First-principles data

Ir(001) on SnO2(100) (rutile structure); r2SCAN+rVV10 with HSE06 band edges; Schottky barrier to the conduction band 0.23 eV
Y₀.₈Si₀.₂O₁.₆ in contact with 4H-SiC; r2SCAN with hybrid band edges (remark: a learned potential made the glass; this method failed a lab check: barrier for electrons); conduction band offset E_c(Y₀.₈Si₀.₂O₁.₆) − E_c(4H-SiC) 0.514 eV
ZrAg/GaN(0001) contact; r2SCAN with HSE06 band edges (remark: this method failed its lab check); Schottky barrier to the conduction band 1.50 eV; Schottky barrier to the valence band 1.65 eV
Hf₅Si₃/GaAs(110) contact; r2SCAN with HSE06 band edges (remark: this method failed its lab check); Schottky barrier to the conduction band 0.49 eV; Schottky barrier to the valence band 0.74 eV
interface between Au(001) and MgTiO₃(10−14); r2SCAN+rVV10 with HSE06 band edges; Schottky barrier to the conduction band 1.70 eV
PtIn₂(110)/CaSO₄(100) Schottky contact; r2SCAN+rVV10 with HSE06 band edges (remark: this method failed a lab check: a barrier's change between two metals on one substrate); Schottky barrier to the conduction band 3.72 eV; Schottky barrier to the valence band 4.50 eV
CoSi₂(111)/Si(111) Schottky contact; r2SCAN+rVV10 with HSE06 band edges (remark: this method failed a lab check: a barrier's change between two metals on one substrate); Schottky barrier to the conduction band 0.60 eV; Schottky barrier to the valence band 0.51 eV; vs observed: CoSi2 on Si: Schottky barrier for electrons 0.65 eV ((100) face, n-type Si, polycrystalline silicide), Schottky barrier for holes 0.44 eV (p-type Si, infrared detector diode)
Co₂AlSi₂(11-20)/hexagonal MoS₂(0001) Schottky contact; r2SCAN+rVV10 with HSE06 band edges (remark: this method failed a lab check: a barrier's change between two metals on one substrate); Schottky barrier to the conduction band 0.51 eV; Schottky barrier to the valence band 0.93 eV